{"compound": "In3AlGa2P2As4", "space_group": "No. 21", "method": "WC", "remark": "doubtful: it includes the strain energy of another functional's geometry", "formation energy [eV per atom]": -0.3}
{"compound": "Pb4SnSeTe4", "space_group": "No. 160", "method": "PET-OMAD-S (machine-learned potential)", "formation energy [eV per atom]": -0.4}
{"compound": "gallium(II) sulfide (GaS)", "space_group": "No. 166", "method": "PBE+D4", "remark": "doubtful: it includes the strain energy of another functional's geometry", "formation energy [eV per atom]": -0.7, "measured": "GaS (P63/mmc): formation enthalpy = -209.2 kJ/mol (298 K)"}
{"compound": "SrPd2As2", "space_group": "No. 139", "method": "PBEsol", "formation energy [eV per atom]": -0.8}
{"compound": "InGa4Al3Sb8", "space_group": "No. 6", "method": "PBEsol", "formation energy [eV per atom]": -0.1}
{"compound": "NiAl6", "space_group": "R-3m", "method": "MACE-MPA-0 (machine-learned potential)", "formation energy [eV per atom]": -0.1}
{"compound": "Si3GeSn2", "space_group": "No. 156", "method": "PBE+D3", "remark": "doubtful: it includes the strain energy of another functional's geometry", "formation energy [eV per atom]": 0.2}
{"compound": "MgGaN", "space_group": "No. 129", "method": "PBEsol", "formation energy [eV per atom]": -0.6}
{"compound": "Ga2Se2Te", "space_group": "No. 166", "system": "free-standing 2D crystal, 1 monolayer", "method": "optB88-vdW", "remark": "doubtful: it includes the strain energy of another functional's geometry", "formation energy [eV per atom]": -0.3}
{"compound": "Ca2Pd2In", "space_group": "No. 15", "method": "SevenNet-0 (machine-learned potential)", "formation energy [eV per atom]": -0.7}
{"compound": "Ga2AlBi3", "space_group": "No. 119", "method": "PBEsol", "formation energy [eV per atom]": 0.1}
{"compound": "Ga2AlInO6", "space_group": "No. 146", "method": "r²SCAN", "remark": "doubtful: it includes the strain energy of another functional's geometry", "formation energy [eV per atom]": -2.3}